First-principles data

| compound | symmetry | case | theory | remark | surface energy [J/m²] |
|---|---|---|---|---|---|
| Fe4 Si2 Zr1 | #136 | (001) facet, film 5.5 angstroms in thickness | HSE06 hybrid DFT | doubtful: it includes the strain energy of another functional's geometry | 2.00 |
| Hf4TiZn5 | P4/mmm | (101) surface, 12.6 Å film | HISS | - | 2.14 |
| Al6 Co1 Cu2 Rh1 | #156 | (11$\bar{2}$0) facet, film 8.1 angstroms in thickness | PET-OMat-S (machine-learned potential) | - | 1.42 |
| Ge1 O6 Ti2 | #136 | (001) facet, film 4.4 angstroms in thickness | GGA-PBEsol | - | 2.24 |